[rev-vdW-DF2] Sb2 Se2 Te1 (R3m), two-dimensional (2D) nanosheet, 3L (remark: doubtful): ionization potential (IP) = 5.68 eV
[optB88-vdW] lutetium fluoride LuF3 (P-3c1), (0001) face, film thickness 10.3 Å: ionization potential (IP) = 9.19 eV
[optB88-vdW] ordered Mg0.5Zn0.5O (Cm), (010) face, film thickness 5.0 Å: ionization potential (IP) = 5.54 eV
[HSE03] titanium tin sulfide TiSnS4 (Imma), (110) face, film thickness 5.0 Å: ionization potential (IP) = 6.43 eV
[r2SCAN+D3(BJ)] In4 S1 Se1 Te2 (Cm), two-dimensional (2D) nanosheet, 2L (remark: doubtful): ionization potential (IP) = 5.24 eV
[PBE] aluminum nitride AlN, slab model of the (110) surface, ~11 Å thick: ionization potential (IP) = 5.64 eV
[PBE] yttrium thallium bromide YTlBr4 (Cmmm), (010) face, film thickness 10.5 Å: ionization potential (IP) = 6.55 eV
[revPBE+D3(BJ)] Ca1 Cl1 P1 Sr1 (P4/mmm), (110) face, film thickness 15.2 Å: ionization potential (IP) = 3.21 eV
[LDA] lanthanum scandium aluminum oxide LaScAl2O6 (Imm2), (100) face, film thickness 5.3 Å (remark: doubtful: the cells may differ in a second way, such as a distortion that only some of them made, so their differences needn't come from the stated change): ionization potential (IP) = 5.24 eV
[HSE06@PBE] indium aluminum antimonide In2AlSb3 (P3m1), (11-20) face, film thickness 4.5 Å: ionization potential (IP) = 5.18 eV
[PBEsol+U] anatase TiO2 (I41/amd), (110) face, film thickness 4.0 Å: ionization potential (IP) = 5.86 eV [measured: TiO2 (anatase, I41/amd): ionisation energy = 7.3 eV (valence band maximum relative to vacuum)]
[PBE] half-Heusler TiPtGe (F-43m), (110) surface, 4.2 Å film: ionization potential (IP) = 4.10 eV
[HSE06@PBE] ordered Mg0.5Cd0.5Te (P3m1), (11-20) face, film thickness 9.1 Å: ionization potential (IP) = 6.09 eV
[PBEsol] C1 Ge1 Si2 (Pmn21), (100) face, film thickness 8.5 Å: ionization potential (IP) = 4.83 eV
[PBE+D3(BJ)] Bi2 S3 Sb2 Se3 (Cm), two-dimensional (2D) nanosheet, layer count 1 (remark: doubtful): ionization potential (IP) = 5.87 eV
[r2SCAN] wurtzite InSb, (10-10) face, film thickness 8.0 Å: ionization potential (IP) = 4.77 eV [measured: InSb (F-43m): ionisation energy = 4.77 eV (photothreshold)]